{"compound": "amorphous InGaZnO4 of low density (4.75 g/cm³)", "system": "In atom (neighbours O at 2.02, 2.15, 2.17, 2.22 and 2.45 Å; H at 2.08 Å; nearest metal Ga at 2.97 Å; 2.08 Å from the defect) at interstitial H (charge 0; as H on metal; nearest metals Zn at 1.6 Å, In at 2.1 Å, Zn at 3.2 Å, In at 3.5 Å and Ga at 3.6 Å)", "method": "LAK on r2SCAN geometries", "remark": "a learned potential made the glass; the structure isn't a minimum in HSE06; the isotropic part lacks core polarization; this form is never the stable one in HSE06", "Fermi contact term for ¹¹⁵In [MHz]": -215, "smallest-magnitude eigenvalue of the In-115 hyperfine matrix [MHz]": -193, "intermediate-magnitude principal value of the ¹¹⁵In hyperfine tensor [MHz]": -221, "largest-magnitude eigenvalue of the In-115 hyperfine matrix [MHz]": -231}